DFT results

[HSE] SnS2 (Fd-3m), Fe substituting for Sn, 6.25% Fe (remark: doubtful): theoretical largest E_g near the Fermi energy = 1.834 eV [observed: undoped SnS2 (P-3m1): band gap = 2.17 eV]